Simulation summary

Crystal	Space group	Functional	Formation energy [eV per atom]
monoclinic KGdW₂O₈	-	r²SCAN	-2.74
SrLaZn2	P4/mmm	r²SCAN	-0.26
TbV₄Fe₈ intermetallic	I4/mmm	r²SCAN	-0.04
barium gallium tin arsenide Ba₂GaSnAs	P2₁/m	r2SCAN+rVV10	-0.94
Nb₂MnCo₃ intermetallic	R-3m	r²SCAN	-0.07
SrAu2ZnGa	I-4m2	r²SCAN	-0.59
C₂H₁₄Mn₂N₂O₁₀P₂	P1	r2SCAN+U+rVV10	-1.25
LiCdWF8	I-4	r2SCAN+U	-2.79
In₂Sn intermetallic	C2/m	r²SCAN	0.05
hafnium rhodium phosphide Hf₂Rh₅P	Pbam	r²SCAN	-0.95
titanium iridium germanide TiIrGe	Pnma	r²SCAN	-0.78
gold rhodium sulfide AuRhS₂	R-3m	r²SCAN	-0.50
barium yttrium aluminum sulfide BaYAlS₄	P2₁/m	r2SCAN+rVV10	-2.07
MnPd₆In₅ intermetallic	Cmmm	r²SCAN	-0.56
ScPd₃Pt intermetallic	C2/m	r²SCAN	-0.69
zirconium molybdenum tin carbide Zr₄Mo₂Sn₃C₃	C2/c	r²SCAN	-0.57